Calculated properties

| Crystal | System | Method | Minimum Ni–Al bond length [Å] | max. Ni-Al bond distance [Å] | Shortest Ni–Ni bond [Å] | Maximum bond distance r_max(Ni–Ni) [Å] | Substrate–adsorbate bond distance d(Ni–N) [Å] |
|---|---|---|---|---|---|---|---|
| bare NiAl(110) | surface Ni atom (bonded to 6 Al and 4 Ni, and to N of the adsorbate; level with the adsorbate-free surface's top heavy atom) beside intact adsorbed NH2, coverage 1.08 per nm² | r2SCAN+rVV10 | 2.46 | 2.58 | 2.82 | 2.98 | 2.02 |